compound, space group, method, remark, harmonic mean of the directional hole effective masses [mₑ]
InSeO3Cl, P21/m, r2SCAN, doubtful, 4.305